Calculations on FeNi [R-3m] with DFT (PBEsol) yield an E_form of 0.01 eV atom⁻¹.

Calculations on NbTiSiGe [Pmmm] (at 10 GPa) with r2SCAN meta-GGA yield a calculated band gap Eg of 0.00 eV.

With LAK, we obtain for FePdAgIn [F-43m] a density of states at the Fermi energy of 0.438 states/eV per atom, an avg. Fermi velocity vF of 5.603 10⁵ m/s, a degree of spin polarisation around EF of -41.18 % and a highest spin moment of any atom of 3.311 μB.

Calculations on Sn2CuAuNi4 [Amm2] (uniaxial strain ∥ [100]: -1%) with DFT (PBEsol) yield a length of lattice vector a of 4.262 angstrom, a b lattice parameter of 5.694 angstrom, a c lattice constant of 8.956 angstrom, a density of 11.20 g/cm³, an average distance from each atom to its closest neighbor of 2.562 angstrom and a minimum first-shell coordination distance d_min of Cu of 2.547 angstrom.